Calculated properties

compound	space group	method	phonon-limited resistivity at 300 K [μΩ cm]	experiment
Y5Ge3	P63/mcm, no. 193	r2SCAN	130	resistivity = 130 μΩ cm (298 K)